compound & case & theory & remark & log10(k/s⁻¹) from the adsorbed state at 250 °C \\
\hline
methyl-terminated amorphous SiO$_{2}$ with residual OH (2.8 Si-CH$_{3}$ and 1.4 OH per nm²), a model of SiOCH & reaction O-H* + HfCl4 → O-HfCl3* + HCl at a full inhibitor layer of butylphosphonic acid (bound by BuPO3H2 + OH* → PC4H10O3* + H2O; 0.7 per nm²), 1.45 nm² surface unit cell, gas-phase pressure of 10 Pa & transition-state theory on optB88-vdW//r²SCAN+rVV10 & not checked against measurements; one patch of a glass that a learned potential made; the slab may have a lower form; with estimated vibrations & -3.5 \\
amorphous Si3N4 with 4.3 NH2 and 4.3 NH per nm² & reaction [C5H7O2]* + Hf(MeCp)2Me(OMe) → Me* + [C5H7O2]Hf(MeCp)2(OMe) (Hf(MeCp)2Me(OMe) = methoxo(methyl)bis(methylcyclopentadienyl)hafnium) at a full inhibitor layer of acetylacetone (enol) (bound by Hacac + NH2* → C5H7O2* + NH3; 3.4 per nm²), less one molecule per cell,, 1.16 nm² cell, gas at 10 Pa & transition-state theory on optB88-vdW//r²SCAN+rVV10 & not checked against measurements; a higher saddle may lie on the way; an unconfirmed saddle; its edge-sharing tetrahedra may be unusually reactive; one patch of a glass that a learned potential made; the slab has a lower form; with estimated vibrations & -22.9 \\